crystal; symmetry; case; functional; result
Ti4ZnAl11; P4mm; Cd(Al) center (site 4 of 7), doped with 4.55% cadmium; r2SCAN meta-GGA; "cell parameter a 3.894 Å; lattice parameter c 16.52 Å; ⟨d_NN⟩ (dopant site, 12-fold coordination) 2.824 Å; change in average atomic volume 1.076 %"
Fe3Pt4Ni2; C2/m; -; r2SCAN meta-GGA; "electronic density of states near the Fermi level (within about 0.4 eV) 0.660 states/eV per atom; spin polarization near the Fermi level -55.63 %; largest local magnetic moment (spin contribution) 3.332 μ_B"
HfCoPt2; P4/mmm; -; DFT (PBEsol); B_0 244 GPa
KSrBr3; Cmcm; -; DFT (PBEsol); heat of formation -2.11 eV atom⁻¹
CaCdPH; P63mc; (11-20) surface plane, 8.4-Å-thick slab; HISS; calculated lowest direct band-gap energy E_dir 2.718 eV
Li5AgV2S6Se2; Cm; -; r2SCAN meta-GGA; "onset of the high-absorption region (α ≥ 10/μm) 2.493 eV; optical reflectance for 589 nm light 20.82 %; n at 589 nm 2.629; optical constant k at λ = 589 nm 0.333; n at 193 nm 1.498; optical constant k at λ = 193 nm 0.339"
Sc6As3PS2; C2/m; neutral S(As) center (site 1 of 2), 36 atoms/cell; r2SCAN meta-GGA; electronic density of states near the Fermi level (within about 0.4 eV) 0.324 states/eV per atom
CrRh2; P63/mmc; (0001) surface plane, 19.1-Å-thick slab; PBEsol+DMFT; "largest persistent d-electron local moment in the paramagnet 0.299 μ_B; maximum instantaneous local moment of a d shell 2.095 μ_B; mass enhancement m*/m 1.271"